Within r2SCAN, CaLa₂SiO₆ (#148) is found to have a formation energy from the elements of -3.41 eV/atom.
Within SevenNet-0 (machine-learned potential), Nb₄CuGa (#97) is found to have a formation energy from the elements of -0.12 eV/atom.
Within r2SCAN, Sr2SnPbSi (Pm) is found to have a formation energy from the elements of -0.48 eV/atom.
Cu₂SiSe₃ (#9) was studied in AM05, where its formation energy from the elements equals -0.18 eV/atom.
Ca₂RhPt₃ (#166) was studied in r²SCAN+rVV10 (remark: doubtful: it includes the strain energy of another functional's geometry), where its formation energy from the elements equals -0.90 eV/atom.
Within PBEsol, Hg₄Zn₂S₃Se₃ (#156) is found to have a formation energy from the elements of -0.34 eV/atom.
TlBr₂I (#194) was studied in r2SCAN, where its formation energy from the elements equals -0.65 eV/atom.
Within AM05, KCuH₂ (#12) is found to have a formation energy from the elements of -0.12 eV/atom.
CaSnTe₂ (#166) was studied in mBEEF, where its formation energy from the elements equals -0.97 eV/atom.
Within PET-OMat-S (machine-learned potential), TiPt₂ (#139) is found to have a formation energy from the elements of -0.87 eV/atom.
Within LDA, SnHg₄Se₅ (#82) is found to have a formation energy from the elements of -0.15 eV/atom.
Within HSE06, TaMo3CN3 (P3m1) is found to have a formation energy from the elements of -0.09 eV/atom.
MgHfSiO₅ (#9) was studied in r²SCAN+D3(BJ), where its formation energy from the elements equals -3.30 eV/atom.
MgSc₂O₄ (#63) was studied in LDA (remark: doubtful: it includes the strain energy of another functional's geometry), where its formation energy from the elements equals -3.77 eV/atom.
Hf2RhNiCu2Al2 (P-4m2) was studied in PET-OMat-S (machine-learned potential), where its formation energy from the elements equals -0.56 eV/atom.
magnesium gallium selenide (#121) was studied in PBEsol, where its formation energy from the elements equals -0.74 eV/atom.
Al2S2Se (C2/m) was studied in r2SCAN (remark: doubtful: it includes the strain energy of another functional's geometry), where its formation energy from the elements equals -1.13 eV/atom.
KRbMg₂Ag₂Te₄ (#21) was studied in HSE06, where its formation energy from the elements equals -0.90 eV/atom.
Ir₁₀NiAg (#139) was studied in LDA (remark: doubtful: it includes the strain energy of another functional's geometry), where its formation energy from the elements equals 0.13 eV/atom.
Within LDA, TaIrSn (#216) is found to have a formation energy from the elements of -0.53 eV/atom.
Within RPA@r²SCAN, HfIr₂Si₂ (#139) is found to have a formation energy from the elements of -0.79 eV/atom.
Within vdW-DF-C09, CsYTe₂ (#160) (remark: doubtful: it includes the strain energy of another functional's geometry) is found to have a formation energy from the elements of -1.52 eV/atom.
Y₂IrSi (#38) was studied in r²SCAN+rVV10, where its formation energy from the elements equals -0.96 eV/atom.
Within PBEsol, Cd₃MgS₂Te₂ (#160) is found to have a formation energy from the elements of -0.60 eV/atom.
Within PBEsol, TaPd₆Sb (#123) is found to have a formation energy from the elements of -0.43 eV/atom.
Within HSE06+D3(BJ), Ga₂BiSbSe₄Te₂ (#8) is found to have a formation energy from the elements of -0.35 eV/atom.
B₂NP (#156) was studied in LDA, where its formation energy from the elements equals -0.42 eV/atom.
W₂V₂CN₃ (#65) was studied in PBEsol, where its formation energy from the elements equals -0.47 eV/atom.
Ti2FeIr2PdAl2 (P-4m2) was studied in RPA@PBEsol (remark: doubtful: it includes the strain energy of another functional's geometry), where its formation energy from the elements equals -0.82 eV/atom.
In experiments on Li2SiF6 (P321), the formation enthalpy is -2880 kJ/mol (298.15 K). Within r²SCAN+D3(BJ), lithium hexafluorosilicate (#162) (remark: doubtful: it includes the strain energy of another functional's geometry) is found to have a formation energy from the elements of -3.39 eV/atom.
Within PBEsol, Cd3HgSe4 (R3m) is found to have a formation energy from the elements of -0.48 eV/atom.
In₂AlGaSe₄ (#5) was studied in r2SCAN, where its formation energy from the elements equals -0.70 eV/atom.